First-principles data

We ran HSE06 on Co₄Al₃Si (R3, rhombohedral) (remark: doubtful: it includes the strain energy of another functional's geometry) and found that its energy of mixing from CoSi and CoAl in the P213 structure is -7.756 meV/atom.